According to OFR2, Ba2SrSc (P4mm) has a formation energy of 0.23 eV/atom.
According to MACE-MPA-0 (machine-learned potential), Ta₄CN₃ (Pm) has a formation energy of -0.81 eV/atom.